Simulation summary

1. clean Ru(0001), reaction [C4H6O2]H* + RuO4 → [C4H6O2]ORuO2(OH)* at a full inhibitor layer of butanoic acid (bound by nPrCOOH → C4H7O2* + ½ H2; 6.3 per nm²), supercell area of 1.57 nm²: rev-vdW-DF2//r2SCAN+rVV10 (remark: not checked against measurements; an unconfirmed saddle) TS energy relative to separated reactants 0.64 eV
2. model native oxide of Mo: a-MoO₃, 4.1 OH nm⁻², HfCl4 adsorbed on a full inhibitor layer of bis(dimethylamino)dimethylsilane (bound by SiMe2(NMe2)2 + H* → SiC4H12N* + C2H7N; 2.0 per nm²), less one molecule per cell,, supercell area of 1.46 nm²: transition-state theory on HSE06-D3(BJ)//r2SCAN+rVV10 (remark: not checked against measurements; one patch of a glass that a learned potential made; with estimated vibrations) kB T² d ln k_des/dT for molecular desorption at 250 °C 1.19 eV, log10 of the molecular desorption rate constant in s⁻¹ at 150 °C 3.6, log10 of the molecular desorption rate constant in s⁻¹ at 250 °C 6.4, log10 of the molecular desorption rate constant in s⁻¹ at 350 °C 8.2